First-principles data

Formula & System & Method & Remark & Result \\
\hline
amorphous HfO₂ bearing 6.7 OH groups per square nanometer & C atom (bonded to 2 H, C and I) of intact adsorbed EtI, coverage 0.84 per nm² & HSE06 ΔSCF on r²SCAN+rVV10 geometries & not checked against measurements; one small patch, and a learned potential made the glass & core-level C 1s binding-energy shift (relative to C bonded to 2 H, C and I in gaseous EtI) -1.27 eV \\
zinc blende boron phosphide & substitutional La on the B site (LaB) & HSE06 & not converged with the cell's size; less sure for a partly filled d or f shell & (1+/0) charge transition level above the VBM 0.55 eV; (1+/0) charge transition level below the CBM 1.41 eV \\
low-density a-InGaZnO₄ (ρ = 5.24 g/cm³) & O atom (bonded to 1 In, 1 Ga and 2 Zn; 2.79 Å from the defect) at an O vacancy holding one H (charge +1; as H on metal; the missing O was bonded to 1 In, 1 Ga and 1 Zn; nearest metals Zn at 1.9 Å, In at 2.2 Å, Zn at 2.7 Å, Ga at 2.9 Å and In at 3.2 Å) & HSE06 on r²SCAN geometries & such values missed their lab check; a learned potential made the glass; the sign means little, as η is near 1 & C_Q(¹⁷O) 2.60 MHz \\
gaseous SbO2F & name: fluorodioxoantimony & ωB97M-V without VV10//ωB97X-D3(BJ) & - & permanent dipole moment 0.04 D \\
theta-aluminum oxide & substitutional F on the O site (FO), charge 0, spin 1/2, on the O site with 3 Al at a mean 1.79 Å, about Cs symmetry, nucleus: O with 4 Al at 1.80 to 1.99 Å, 1.8 Å from the atom with the most spin, mean of 2 alike & PBEsol on HSE06 geometries & this charge is never the stable one & isotropic hyperfine parameter a for ¹⁷O -66.7 MHz; ¹⁷O anisotropic hfi parameter (A∥ − a)/2 -5.69 MHz; ¹⁷O nuclear quadrupole coupling e²Qq/h -0.75 MHz; ∫(ρ↑ − ρ↓) dV over the atom's Voronoi cell 0.049 electrons \\
reaction Ru(acac)* → Ru* + acac* on Ru(10-11) & acac: acetylacetonate & harmonic transition-state theory on r²SCAN+rVV10//rev-vdW-DF2 & the same calculation in rev-vdW-DF2 missed its lab check on barriers; the barrier may be too low, as DFT didn't follow the whole path & log10 of the reverse rate coefficient in s⁻¹ per surface site at 300 °C, for unit coverages of the reacting species 4.4 \\
silicon & interstitial Os atom (Osᵢ), net spin 1 μB at charge +1 and 2 μB at charge 0 & HSE06 & from an extrapolated curve; such barriers missed their lab check, and real ones can be far lower & hole capture barrier Eb (classical, CCD, initial charge state q = 0) 1.26 eV \\
subsurface interstitial N under the Rh(111) surface & the most weakly bound atom of an adsorbed layer of 5.3 N atoms/nm² (3 per cell), with the others left on the surface, most stable site 2.15 to 4.3 Å deep & rev-vdW-DF2 & - & max. host atom displacement (combined effect of all N in the cell) 0.23 Å; host-lattice strain energy per cell due to all N atoms 0.96 eV \\
N dangling bond (backed by two Si) with O in place of the N near the interface of Si3N4 on Si(001) & 0.6 Å into the amorphous Si3N4 from interface 2 & HISS & one site in one model; not checked against measurements & passivation reaction energy (negative if exothermic) exchanging atoms with O2 molecules and N2 molecules (Fermi level at mid-gap of Si) -4.13 eV \\
decomposition SiCl₃I* → SiCl₂I* + Cl* over Si-terminated PtSi(011), indexed with b < a < c & - & RPBE//rev-vdW-DF2 & not checked against measurements & reaction energy at infinite separation of the adsorbed species -1.45 eV \\
polar orthorhombic (Pca21) ZrO₂ with In on 6.25% of the cation sites and Ta on 6.25% of the cation sites & stress-free, one quasi-random Zr28In2Ta2O64 cell, lowest unconstrained path found for polarization reversal in 32 formula units & PBEsol & not checked against measurements & energy barrier for polarization reversal 37.9 meV per formula unit \\
non-crystalline In–Ga–Zn oxide with [In]:[Ga]:[Zn] = 1:4:1 & O atom (neighbours Ga at 1.86 Å (which has 5 O), Ga at 1.93 Å (4 O), Ga at 1.99 Å (4 O), Zn at 2.38 Å (5 O); 2.2 Å from the defect) at an O vacancy holding one H (charge +1; as H on metal; the missing O was bonded to 3 Ga; nearest metals Ga at 1.8 Å, Ga at 2.0 Å, Ga at 2.2 Å, Ga at 3.1 Å and Zn at 3.1 Å) & r²SCAN ΔSCF & not checked against measurements; a learned potential made the glass; without the cell's charged background, about 0.2 eV higher per unit of positive charge & ΔBE(O 1s) relative to the O mean in the defect-free film 1.00 eV \\